At the DFT (PBEsol) level, TiAlN (space group I-4m2) shows an electronic DOS in a window of about ±0.4 eV centered on the Fermi energy of 0.585 states/eV per atom.
According to DFT (PBEsol), BaAuGa (space group P213) has an electronic DOS in a window of about ±0.4 eV centered on the Fermi energy of 0.408 states/eV per atom, a Hill shear modulus of 15.97 GPa, a Young's modulus E in the Hill approximation of 43.50 GPa, an elastic constant C<sub>11</sub> of 67.77 GPa, an elastic constant C<sub>12</sub> of 44.73 GPa and an elastic constant C<sub>44</sub> of 19.88 GPa.
At the DFT (PBEsol) level, substitutional Sr on the Y site (Sr<sub>Y</sub>) in LaYAgZn (space group P4mm) (1 in every 8 substituted) shows an electronic DOS in a window of about ±0.4 eV centered on the Fermi energy of 0.901 states/eV per atom.
According to DFT (r2SCAN), a neutral In-on-Co antisite defect (In<sub>Co</sub>) in Sc<sub>3</sub>CoIn<sub>2</sub> (space group P4/mmm) (supercell size: 24 atoms) has an electronic DOS in a window of about ±0.4 eV centered on the Fermi energy of 0.491 states/eV per atom, a spin polarisation in the vicinity of the Fermi level of -0.86 %, a total spin magnetic moment of the cell of 1.63 Bohr magnetons and a largest on-site spin moment of 1.706 Bohr magnetons.